First-principles data

epsilon-Fe5Al8, point defect Bi_Fe (13-fold site), sublattice concentration 1/10 / r²SCAN / substitution energy E_sub 3.38 eV
monoclinic Nb4Pt (C2/m, #12), (100) slab, thickness t = 6.6 Å / SOGGA / average DOS within approximately ±0.2 eV of the Fermi level 1.488 states/eV per atom
monoclinic LaPtGe3 (P2/m, #10), (100) slab, thickness t = 8.5 Å / HISS / average DOS within approximately ±0.2 eV of the Fermi level 0.338 states/eV per atom
tetragonal Na2SrCoO4 (I-4, #82), (100) slab, thickness t = 14.2 Å / r2SCAN+rVV10 / magnetic moment 0.38 μB/atom
HfTiNbSi6 (Imm2) / PBEsol / average DOS within approximately ±0.2 eV of the Fermi level 0.567 states/eV per atom
orthorhombic W2CoPt4Cu (Pmmm, #47), point defect Au_Cu, sublattice concentration 1/4 / r²SCAN / average DOS within approximately ±0.4 eV of the Fermi level 0.994 states/eV per atom / total spin magnetic moment of the cell 0.000 μ_B / max. atomic spin moment ms 1.970 μ_B
monoclinic Ti5Se8 (C2/m, #12), point defect S_Se (site 3 of 3), sublattice concentration 1/16 / r²SCAN / unit cell dimension a 12.00 Å / b 7.199 Å / cell length c 8.620 Å / average distance from the dopant site to its 4 nearest neighbors 2.478 Å / volumetric strain based on volume per atom -0.939 %
Hf2Cu3Ga (Fmmm), Ag substituting for Cu (site 1 of 2), 5.56% Ag / PBEsol (remark: doubtful: the cells may differ in a second way, such as a distortion that only some of them made, so their differences needn't come from the stated change) / average DOS within approximately ±0.4 eV of the Fermi level 0.654 states/eV per atom
cubic HfVF6 (Fm-3m, #225), point defect Cl_F, 16.7% Cl substitution / PBEsol+DMFT / largest long-lived d-shell local moment in the paramagnetic state 2.963 μ_B / largest instantaneous d-shell magnetic moment 2.998 μ_B
monoclinic Mn3As (P21/m, #11), point defect Al_As, sublattice concentration 1/8 / r2SCAN+rVV10 (remark: doubtful: the run may have ended in a false, metastable or unconverged electronic or spin state) / average DOS within approximately ±0.4 eV of the Fermi level 0.577 states/eV per atom / spin polarization near the Fermi level -31.55 % / total spin magnetic moment of the cell 25.57 μ_B
tetragonal Ti4RhPd (P4/mmm, #123), point defect Rh_Ti^{×} (next to 4 Pd, 1 Rh and 9 Ti), cell size N_atoms = 54 / PBEsol / average DOS within approximately ±0.4 eV of the Fermi level 0.764 states/eV per atom
PdNi4Cu3 (P2/c), Zn substituting for Cu (site 1 of 2), 1 in 12 / r2SCAN+rVV10 / average DOS within approximately ±0.4 eV of the Fermi level 0.864 states/eV per atom / spin polarization near the Fermi level -61.39 % / total spin magnetic moment of the cell 10.69 μ_B / max. atomic spin moment ms 0.735 μ_B
monoclinic Ag4Al5 (C2/m, #12) / revTPSS / average DOS within approximately ±0.4 eV of the Fermi level 0.335 states/eV per atom
monoclinic Sc2ZnSnN4 (Pm, #6), point defect Sn_Sc^{×} (site 2 of 2), 32-atom host supercell, chemical potentials taken from the elemental phases / HSE06 (remark: doubtful: it includes the strain energy of another functional's geometry) / energy of formation 5.05 eV
tetragonal Rh14CuAl (P4/mmm, #123), point defect V_Rh^{×} (site 1 of 5), cell size N_atoms = 32 / r²SCAN / average outward displacement of the defect's nearest neighbors -0.032 Å / displacement d_max of the most displaced host atom 0.047 Å
monoclinic ferrous niobate (FeNb2O6) (C2/m, #12), (001) slab, thickness t = 6.0 Å / HISS / max. atomic spin moment ms 3.542 μ_B
cubic trichromium silicide (Cr3Si) (Pm-3n, #223), point defect Ag_Si, sublattice concentration 1/8 / OFR2 / average DOS within approximately ±0.4 eV of the Fermi level 0.682 states/eV per atom
monoclinic Cu3GaAl2Se6 (C2, #5), point defect Sn_Al (site 1 of 3), sublattice concentration 1/8 / PET-OMat-S (machine-learned potential) / substitution energy E_sub 1.88 eV
Ti4AgZn, slab model of the (110) surface, ≈8 Å thick, Ag → Au substitution at the outermost Ag sites / HSEsol (remark: doubtful: the cells may be in different spin or electronic states, so their differences needn't come from the stated change) / E_vac − EF 3.93 eV
Ru2CoCuAl4 (P4mm), (110) surface, 4.2 Å film / HSE06 / theoretical electronic band gap 0.00 eV
Y3NiGa3Sn2 (P-62m) / PBEsol / elastic stiffness c33 150.4 GPa / elastic stiffness c44 62.96 GPa / Hill-averaged Poisson ratio 0.280 / polycrystalline longitudinal sound velocity 4.365 km s⁻¹ / shear sound speed (polycrystalline) 2.412 km s⁻¹ / Debye temperature from elastic constants 290.4 K
NiAg2Cu4 (Cm) / HSE06 / theoretical electronic band gap 0.00 eV
orthorhombic CsC (Pnma, #62), point defect P_C (6-fold site), sublattice concentration 1/16 / PBEsol / substitution energy E_sub 0.33 eV
LuCo2Ge2 (I4/mmm) / HSE06 / theoretical electronic band gap 0.00 eV